Computed values

harmonic transition-state theory on r2SCAN+rVV10//rev-vdW-DF2 gives H2_ads → 2 H_ads on Ru(10-15) (C2H5 precoverage = 5.9 nm⁻²) (1.35 nm² surface supercell) (remark: the same calculation in rev-vdW-DF2 missed its lab check on clean surfaces' barriers; the layer rearranges into a lower form than its reference; the barrier may be too high, as the path starts above the reactants' lowest state; counts from the reactant's rearranged layer; the top may be too high, as its layer is in a higher form than the reactant's; the search may have missed a lower arrangement of the layer) a 300 °C reverse rate constant per site at unit coverages, log10(k/s⁻¹) of -0.5.
harmonic transition-state theory on RPBE//rev-vdW-DF2 predicts that the reaction SiI3CH3* → CH3* + SiI3* on Mo(110) (remark: it probably has a faster way to split; only an estimate, as no saddle converged; a reactant or product has no intact minimum) has a 300 °C reverse rate constant per site at unit coverages, log10(k/s⁻¹) of 3.3.
harmonic transition-state theory on rev-vdW-DF2 gives the reaction MoCl* + H* → Mo* + HCl* on Mo/Si-terminated tetragonal MoSi2(110) (remark: this method missed its lab check on barriers) a 300 °C reverse rate constant per site at unit coverages, log10(k/s⁻¹) of 10.6.
harmonic transition-state theory on r2SCAN+rVV10//rev-vdW-DF2 predicts that HCHO* decomposition to HCO* + H* on the Si termination of C49-TiSi2(021) in the a < c < b cell setting (remark: the same calculation in rev-vdW-DF2 missed its lab check on barriers) has a 300 °C reverse rate constant per site at unit coverages, log10(k/s⁻¹) of 5.9 and a log10 of the fraction of gas-phase collisions with the surface that lead to reaction at 300 °C of 0.0.
harmonic transition-state theory on r2SCAN+rVV10//rev-vdW-DF2 predicts that dissociation of adsorbed AlH3(N(CH3)3) into adsorbed AlH2(N(CH3)3) and an adsorbed H atom on the (111) surface of Rh (remark: the same calculation in rev-vdW-DF2 missed its lab check on barriers; it probably has a faster way to split; the slab's lower magnetic state isn't used) has a 300 °C reverse rate constant per site at unit coverages, log10(k/s⁻¹) of 12.4 and a log10 of the fraction of gas-phase collisions with the surface that lead to reaction at 300 °C of 0.0.
harmonic transition-state theory on r2SCAN+rVV10//rev-vdW-DF2 predicts that Cl atom transfer from adsorbed SiClF to the Si-terminated (112) surface of tetragonal WSi2, leaving SiF* (remark: the same calculation in rev-vdW-DF2 missed its lab check on barriers; the surface itself rearranges) has a 300 °C reverse rate constant per site at unit coverages, log10(k/s⁻¹) of 7.2.